Calculated properties

PBE predicts that a freestanding sheet of As2Te3 has a ⟨d_NN⟩ of 2.733 Å, a height difference Δz between the highest and lowest atoms of 6.102 Å, an a of 4.048 Å, a b-axis length of 10.24 Å and a mean distance between the Te site and its first-shell neighbors of 2.800 Å.
rVV10 gives GeInS4Sb (space group R3m, rhombohedral) (at the lattice parameters of GeBiSbS4) a ⟨d_NN⟩ of 2.662 Å and a mean distance between the indium site and the 6 closest atoms of 2.734 Å.
PBEsol gives Mg2TiSnO6 (space group R3) (-3.6% biaxial strain in the (10-10) plane, other dimensions held) a ⟨d_NN⟩ of 1.928 Å, a d_min(Sn–first shell) of 1.976 Å and a maximum first-shell bond length around tin of 2.151 Å.
PBE gives O4SiSn (space group I-4, tetragonal) (at the lattice parameters of GeSiO4) a ⟨d_NN⟩ of 1.690 Å and a mean distance between the tin site and the 4 closest atoms of 1.955 Å.
PBE predicts that TaMo5 (space group Cmmm) (+2% biaxial strain in the (001) plane, other dimensions held) has a ⟨d_NN⟩ of 2.770 Å, a d_min(Mo–first shell) of 2.756 Å and a maximum first-shell bond length around molybdenum of 3.277 Å.
PBE predicts that GaP (space group R-3m, rhombohedral) (biaxially strained by -2.4% in the (10-10) plane, cell otherwise fixed) has a ⟨d_NN⟩ of 2.274 Å, a d_min(Ga–first shell) of 2.361 Å and a maximum first-shell bond length around gallium of 2.427 Å.
PBEsol gives AuLi (space group P63/mmc, hexagonal) (remark: doubtful) a ⟨d_NN⟩ of 2.637 Å, a c-axis length of 5.355 Å and a mean distance between the lithium site and the 6 closest atoms of 2.637 Å.
PBEsol predicts that TiNiCu2Al8 (space group P422) (+2.4% biaxial strain in the (110) plane, other dimensions held) has a ⟨d_NN⟩ of 2.551 Å, a d_min(Cu–first shell) of 2.532 Å and a maximum first-shell bond length around copper of 2.655 Å.
PBE predicts that Ga3GdO6 (space group Cm, monoclinic) (at the lattice parameters of InGa3O6) has a ⟨d_NN⟩ of 1.921 Å and a mean distance between the gadolinium site and the 4 closest atoms of 2.094 Å.
PBEsol predicts that Be2Ge (space group Fm-3m) (+2.25% biaxial strain in the (110) plane, other dimensions held) has a ⟨d_NN⟩ of 2.336 Å, a d_min(Be–first shell) of 2.336 Å and a maximum first-shell bond length around beryllium of 2.353 Å.
PBE+D3(BJ) predicts that Mo3WSe8 (space group Imm2) (+3.6% biaxial strain in the (010) plane, other dimensions held) has a ⟨d_NN⟩ of 2.555 Å, a d_min(Se–first shell) of 2.552 Å and a maximum first-shell bond length around selenium of 2.563 Å.
r2SCAN predicts that YBa2Cu3O7 (space group Pmmm) (+2.25% shear strain between [010] and [100]) has a ⟨d_NN⟩ of 2.068 Å, a d_min(Cu–first shell) of 1.851 Å and a maximum first-shell bond length around copper of 2.274 Å.
r2SCAN gives VW3 (space group Cmmm) (+2.4% biaxial strain in the (010) plane, other dimensions held) a ⟨d_NN⟩ of 2.723 Å, a d_min(W–first shell) of 2.715 Å and a maximum first-shell bond length around tungsten of 3.202 Å.
PBE predicts that Al2Ga3InN6 (space group Cm, monoclinic) (+2.25% [100]/[010] shear strain) has a ⟨d_NN⟩ of 1.939 Å, a d_min(N–first shell) of 1.869 Å and a maximum first-shell bond length around nitrogen of 2.176 Å.
PBEsol gives PtPd3Ni2Si3 (space group Amm2) (+3% uniaxial strain along [100], other dimensions held) a ⟨d_NN⟩ of 2.371 Å, a d_min(Ni–first shell) of 2.308 Å and a maximum first-shell bond length around nickel of 2.385 Å.
PBEsol predicts that Ge2SiSn (space group R3m, rhombohedral) (biaxially strained by -3% in the (0001) plane, cell otherwise fixed) has a ⟨d_NN⟩ of 2.438 Å, a d_min(Si–first shell) of 2.361 Å and a maximum first-shell bond length around silicon of 2.421 Å.